Simulation summary

r²SCAN gives the Mössbauer signal from 155Gd nuclei in Gd2IrLiO6 [P2_1/c] a Gd IS (vs. SmPd3 source) of 0.54 mm/s, a nuclear quadrupole coupling constant of gadolinium of -6.24 mm/s, a zz component of the Gd electric-field-gradient tensor in its principal axis system of -14.2 ×10²¹ V/m² and a Gd-site field-gradient asymmetry parameter of 0.44.